Compound  Space group  System  Functional  Result
SnGeTe2  R-3m  -  PET-MAD-S 1.6 (machine-learned potential)  lowest optical phonon at the zone centre (negative if imaginary) -60.42 cm⁻¹
Au2WS4  P-42m  -1.5% uniaxial strain along [110]  PBE+D3(BJ)  lowest optical phonon at the zone centre (negative if imaginary) 35.47 cm⁻¹
In2SeS  R3m, #160  6 GPa  PET-OMAD-S+D3(BJ) (machine-learned potential)  lowest optical phonon at the zone centre (negative if imaginary) 38.74 cm⁻¹
2H-Ag  -  -  DFT-PBE  lowest optical phonon at the zone centre (negative if imaginary) 64.67 cm⁻¹
Ti-Cu-Al compound TiCuAl2  P4/mmm, #123  -  MACE-MPA-0 (machine-learned potential)  lowest optical phonon at the zone centre (negative if imaginary) 150.3 cm⁻¹
GeHf2N4  P2_1/m, #11  -  PET-OMAD-S+D3(BJ) (machine-learned potential)  lowest optical phonon at the zone centre (negative if imaginary) -107.8 cm⁻¹
Sr2Tl2NP  Pmmm, #47  -  PET-OMat-S (machine-learned potential)  lowest optical phonon at the zone centre (negative if imaginary) -167.4 cm⁻¹
half-Heusler ThPtSn  -  -  PET-OMat-S (machine-learned potential)  lowest optical phonon at the zone centre (negative if imaginary) 108.1 cm⁻¹
SnSi3  P-4m2  -  SevenNet-l3i5 (machine-learned potential)  lowest optical phonon at the zone centre (negative if imaginary) 128.1 cm⁻¹
beta-GaAlO3  -  -  MACE-MPA-0+D3(BJ) (machine-learned potential)  lowest optical phonon at the zone centre (negative if imaginary) 123.0 cm⁻¹
Cd2SeS  Pmn2_1, #31  -  DFT-PBE  lowest optical phonon at the zone centre (negative if imaginary) 38.61 cm⁻¹
scandium iron aluminum oxide Sc2FeAlO6  Fm-3m, #225  -  PET-OMat-S (machine-learned potential)  lowest optical phonon at the zone centre (negative if imaginary) -383.3 cm⁻¹
CaMgCl4  C2/m  +2% uniaxial strain along [010]  PBE+D3(BJ)  lowest optical phonon at the zone centre (negative if imaginary) 80.36 cm⁻¹
GeSb2O6  P-31m  -  DFT-PBEsol  lowest optical phonon at the zone centre (negative if imaginary) 56.34 cm⁻¹; mean electronic relative permittivity 5.315; long-wavelength refractive index (mean over directions) 2.305
L10 PdZn  -  uniaxial strain ε = +2% along [100]  DFT-r2SCAN  lowest optical phonon at the zone centre (negative if imaginary) 175.4 cm⁻¹
Si3C5  P-43m, #215  -2.25% (001) biaxial strain, out-of-plane dimension fixed  DFT-PBE  lowest optical phonon at the zone centre (negative if imaginary) 380.9 cm⁻¹